First-principles data

We ran DD-RSH-CAM on an interstitial H atom ($\mathrm{H_{i}}$) in Bi$_2$Se$_2$S (space group R3m, no. 160) and found that its trap level E$_t$ − E$_v$ (+1/0) is 1.03 eV and its donor ionization energy (+1/0) is 0.00 eV.
We ran r2SCAN on a dilute Pt solute in ThSi2-type YSi2 (space group I41/amd) (remark: it replaces Si) and found that its E$_{sol}$ at the solubility limit is -0.75 eV, its ΔV is -1.6 Å³ per solute atom and its vacancy–solute binding energy at the most strongly binding neighbor site is -1.00 eV.